Computed values

formula; space group; case; method; remark; surface formation energy [J/m^2]
Sr5O2(AsO3)(AsO4); P1; (111) surface; r²SCAN; perhaps lowered by a distortion; 0.75
P2O5; C2/c; (010) surface; r²SCAN; -; 0.67